Calculated properties

## Al6WZr [P4/mmm]
r2SCAN results
heat of formation: -0.33 eV atom⁻¹

## Cu4Ba3P4 [P-3m1]
r2SCAN results
heat of formation: -0.71 eV atom⁻¹

## AlGa2Cu2 [Pmmn]
r2SCAN results
heat of formation: -0.12 eV atom⁻¹

## LaPtIn2 [Cmcm]
r2SCAN results
heat of formation: -0.90 eV atom⁻¹

## Pt5Au [C2/m]
r2SCAN results
heat of formation: 0.04 eV atom⁻¹

## CuPd2La [Pnma]
r2SCAN results
heat of formation: -0.64 eV atom⁻¹

## Zn2Ag2Sr3 [C2/m]
r2SCAN results
heat of formation: -0.25 eV atom⁻¹

## GaCoMg [Imma]
r2SCAN results
heat of formation: -0.20 eV atom⁻¹